Calculated properties

* L21 InCu2Sm: DFT (r2SCAN) E$_f$ -0.36 eV per atom
* K3U2PuS6 in C2/m: r2SCAN+rVV10 nearest-neighbour bond length d(U–S) 2.81 angstrom, nearest-neighbour bond length d(Pu–S) 2.84 angstrom, nearest-neighbour bond length d(K–S) 3.18 angstrom
* C$_9$H$_{10}$N$_2$S in #2: r2SCAN+rVV10 electron occupation of the 3p subshell per sulfur atom 4.3, occupied S 3p band center relative to the valence band maximum -1.38 eV
* Ac$_4$Cu$_3$MnO$_{12}$ in #229: r2SCAN+U atomic volume 12.1 A^3/atom
* CaRh$_2$SiP in #107: DFT (r2SCAN) ρλ along the worst axis 16.1 ×10⁻¹⁶ Ω m²
* BiHg$_4$Se$_2$Cl$_5$ in #14: r2SCAN with spin–orbit coupling energy separation of the spin-split valence bands 0.00 meV, valence-band spin-splitting coefficient α 0.00 eV Å, conduction-band spin splitting 0.00 meV, conduction-band spin-splitting coefficient α 0.00 eV Å
* Hf$_2$Pd$_3$Zn$_2$ in #12: DFT (r2SCAN) Zn quadrupolar coupling constant C$_Q$ (absolute value) 11.7 MHz, highest nuclear quadrupole resonance frequency of zinc 3.41 MHz
* Bi4MgS7 in Cm: r2SCAN+rVV10 main component V$_{zz}$ of the EFG tensor at Mg -1.67 ×10²¹ V/m², asymmetry parameter of the electric field gradient at Mg 0.15, Mg quadrupolar coupling constant C$_Q$ (absolute value) 8.04 MHz, highest nuclear quadrupole resonance frequency of magnesium 2.40 MHz